First-principles data

crystal & space group & system & theory & remark & result \\
\hline
Ga2ScAlO6 & R3 & - & WC & - & formation enthalpy -2.6 eV/atom \\
orthorhombic Ta$_5$W$_6$Mo & Immm & - & r2SCAN & - & density of electronic states g(E) within roughly 0.4 eV on either side of the Fermi level 0.594 states/eV per atom \\
tetragonal HfS (hafnium monosulfide) & I4$_1$md & (1 1 0) facet, slab thickness = 17.9 Å & PBEsol & - & surface energy 1.9 J m⁻² \\
rhombohedral IrRh$_2$CoAl$_4$(11$\bar{2}$0) surface & R$\bar{3}$m & slab thickness = 10.4 Å & r2SCAN & - & average nearest-neighbour interatomic distance 2.493 Å; height difference between the highest and lowest nuclei in the film 8.538 Å; minimum interatomic distance 2.416 Å \\
cubic Mo$_3$Ir & Pm$\bar{3}$n & Pt$_{Ir}$ center, substituted fraction x = 1/8 & r2SCAN+SOC & - & substitution energy E$_{sub}$ 0.0 eV \\
Pt5Ag6 & - & (100) film, about 9 Å thick ({211} on the underlying cubic axes), with Au for the outermost Pt & HSE03 & doubtful & workfunction 4.7 eV \\
orthorhombic Sr$_2$RhNi$_3$Sb$_4$ & C222 & Co$_{Ni}$ center (4-fold site), substituted fraction x = 1/9 & r2SCAN & doubtful: the k-mesh, or the interpolation on it, may be too coarse & a 6.388 Å; lattice parameter b 6.435 Å \\
RuRhCoAl3 & P3m1 & - & r2SCAN & - & density of electronic states g(E) within roughly 0.2 eV on either side of the Fermi level 0.218 states/eV per atom \\